DFT results

| Compound | Symmetry | Case | Functional | Remark | Result |
|---|---|---|---|---|---|
| Ga7AlAs8 | F-43m | H on As's site, an ordered alloy, on the 16e site with 4 Ga neighbours at a mean 2.46 Å | HSE06 hybrid DFT | - | highest stable charge 2 e; lowest stable charge -2 e |
| O vacancy beside 2 Al dopants that replace 2 Hf near the m-HfO₂(001)/amorphous SiO₂ interface | - | m-HfO₂ side of interface 1, defect-interface separation 0.2 Å | HSE06 hybrid DFT | one site in one model | net spin moment (charge state +1) 1 μB; largest Hirshfeld spin of one atom, on O (charge state +1) 0.77 μB |
| amorphous HfO2 with 6.7 OH per nm² | - | gain peak (mostly the O-H stretch of weakly hydrogen-bonded OH bonded to two Hf) in the infrared difference spectrum (after less before, reacting groups only, field normal to the surface, 20 cm-1 line width) of the step O-H* + O-HfCl3* → (O)2HfCl2* + HCl (earlier: HfCl4 binds at O-H and loses Cl as HCl), 1.2 nm² cell | r2SCAN+rVV10 | such values missed their lab check in r2SCAN+rVV10; one small patch, and a learned potential made the glass; the product may have lower forms | harmonic wavenumber 3638 cm-1 |
| cleavage of CHNH* into HCN* + H* on a D0₂₃ ZrAl₃(110) slab terminated by Al | - | - | harmonic transition-state theory on RPBE//rev-vdW-DF2 | - | log10 of the forward rate constant in s⁻¹ (200 °C) 1.7; log10 of the forward rate constant in s⁻¹ (300 °C) 3.8; log10 of the forward rate constant in s⁻¹ (400 °C) 5.2; log10 of the backward rate constant in s⁻¹ (300 °C, per site at unit coverages) 3.7 |
| bare β-Ga2O3(010) | - | ordered monolayer of the phosphonic acid C18H39O3P (R-PO(OH)2 → RPO3H* + H*, R = octadecyl, H* on a surface anion), 1.46 molecules per nm², 1 per cell | rev-vdW-DF2 | protons moved, so the layer isn't quite the equation's product | number of gauche bonds in the tails 0 per cell; mean number of bonds to the surface 2 per molecule; mean bond length from the molecule's O to the surface's Ga 1.85 Å |
| gallium antimonide GaSb | F4̄3m | under uniaxial tension along [111], all other stress components relaxed | r2SCAN meta-GGA | past the first instability in r2SCAN | true tensile stress (at 15% tensile strain) 9.92 GPa; true tensile stress (at 16% tensile strain) 9.92 GPa; true tensile stress (at 17.5% tensile strain) 9.83 GPa; true tensile stress (at 20% tensile strain) 9.00 GPa |
| the gas-phase ligand exchange Al(C2H5)2(CH3) + Al(CH3)3 → Al(C2H5)(CH3)2 + Al(C2H5)(CH3)2 | - | - | r2SCAN-D4//ωB97X-D3(BJ) | not checked against measurements | reaction enthalpy at 298 K -0.4 kJ/mol |
| single Ru adatom on the Cu_0.75Sb_0.25 top layer of Cu(100) | - | - | RPBE | not checked against measurements; the search for paths was incomplete; a lower route may have been missed; the adatom is metastable, as it's lower once it enters or rearranges the surface; it may sink or react before it hops; the added element's arrangement is assumed | barrier for exchange with a surface atom 0.102 eV |
| Co | P6₃/mmc | surface step with line direction [1̄21̄0] on the (101̄0) plane, monolayer-high step on the unreconstructed (303̄1) vicinal surface, 11.9 Å wide terraces with closely spaced top two planes, edge termination second lowest in PBEsol energy, with 6-fold coordinated Co as its least coordinated atom | DFT (PBEsol) | the same calculation in r2SCAN+rVV10 missed its lab check | step formation energy per period 686 meV; step formation energy per length 279.5 meV/Å |
| fluorinated α-phase Al₂O₃(0001) with 10.2 F per square nanometre | - | ligand transfer F* + Sn(acac)2 → acac* + SnF(acac), which hands acac to a top Al atom (originally bonded to 2 O and 2 F), surface area of 1.37 nm² per cell | RPBE//r2SCAN+rVV10 | not checked against measurements; the starting site has a lower form | adsorption energy before reaction (negative if bound) 0.53 eV; reaction energy (from the separated reactants to the separated products) -0.92 eV; reaction energy (from the separated reactants to the adsorbed products, before desorption) -0.37 eV; desorption energy of the gaseous product -0.54 eV |
| gallium arsenide GaAs | F4̄3m | ordered substitutional alloy with Si occupying 1/8 of the Ga sites, F4̄3m Ga₇SiAs₈ cell, zero net charge, (111)[112̄] shear deformation with all other strains free to relax | r2SCAN meta-GGA | - | volume change (at 42% shear strain) -6.1 %; volume change (at 43.8% shear strain) -6.6 %; volume change (at 44.6% shear strain) -6.8 % |
| elementary step CF₃CO* + * → CCF₃* + O* on Ir(100) | - | - | RPBE//rev-vdW-DF2 | not checked against measurements | reaction energy (each species adsorbed separately) -0.25 eV |